Computed values

formula, case, theory, remark, mean Bader charge on the bonded Ge neighbors before the kick [e]
Si₀.₅Ge₀.₅(100)-2×1 passivated with one hydrogen atom per dimer atom, "recoil ejection of H from the surface, highest-lying H (1 H-Ge bond to the surface) kicked 50° from the outward normal at a random open azimuth, 1.22 nm² in-plane cell, 0 K", DFT (r2SCAN), Bader's method divides the host's own bonds unreliably, 0.20